4H-SiC [P6₃mc, no. 186], complex formed by B incorporated on the Si sublattice and B incorporated on the Si sublattice (B_Si–B_Si), 4H polytype, charge -1, spin 1/2, on the hexagonal site of Si and the hexagonal site of Si, about C1 symmetry, nucleus: C with 4 Si at 1.88 to 1.89 Å, 2.95 Å from the atom with the most spin
functional: HSE
smallest-magnitude principal component of the carbon-13 HFC tensor: 8.84 MHz
intermediate-magnitude principal value of the ¹³C hyperfine tensor: 9.17 MHz
¹³C hyperfine principal value Azz (largest in magnitude): 19.7 MHz
core-polarization contribution to the ¹³C isotropic hyperfine coupling constant: -3.59 MHz